Computed values

Q: What does RPBE+D3 give for N_O (site 2 of 4) in Sn₅CdO₆ (space group Pmm2) (8.33% N)?
A: The density of states within about 0.4 eV of the Fermi level is 0.112 states/eV per atom.

Q: What does GGA-PBEsol give for TiO₂ (space group Pnma)?
A: The computed widest gap near the Fermi level is 3.124 eV and the computed gap between filled and empty levels is 3.124 eV.
When TiO2 (anatase, I41/amd) is measured, the band gap is 3.2 eV (bulk).

Q: What does LDA give for V_Si⁰ (site 1 of 4) in GeSi₂C₃ (space group Cm) (36-atom cell, from the pure elements) (remark: doubtful: it includes the strain energy of another functional's geometry)?
A: The defect formation energy is 1.6 eV.

Task: estimate the HSE06@PBE result for a sheet of WMoSe4 (space group Pmmn) (1 layer).
Answer: ionization potential 5.3 eV

Q: What does rVV10 give for SnGe2Sb6S3Te9 (space group Cm)?
A: The energy of formation is -0.2 eV per atom.

Q: What does PET-OMat-S (machine-learned potential) give for Fe₈W₃Ti (space group P3m1)?
A: The volume is 12 Å³ per atom.

Q: What does r²SCAN+SOC give for the (1 0 0) HgZn₂Mg₃O₆ surface (space group C2) (4.9 Å film)?
A: The electron affinity is 4.1 eV.

Task: estimate the r²SCAN result for the (010) surface of HfSiO4 (space group Cmmm) (9.8 Å film).
Answer: ionization potential 7.0 eV

Q: What does GGA-PBE give for the (10-11) surface of trigonal Te (space group P3221) (14.8 Å film) (remark: doubtful: it includes the strain energy of another functional's geometry)?
A: The surface energy is 0.3 J/m².

Q: What does GGA-PBEsol give for the (101̄0) V₂N₃ surface (space group P3̄m1) (7.2 Å film)?
A: The surface energy is 2.4 J/m².

Q: What does r²SCAN+D4 give for the (1 0 0) Zn₄MgO₅ surface (space group C2/m) (17.4 Å film)?
A: The surface energy is 2.5 J/m².

Q: What does SevenNet-0 (machine-learned potential) give for Fe₂Mn₂NaKAs₄ (space group Cmm2)?
A: The volume is 20 Å³ per atom.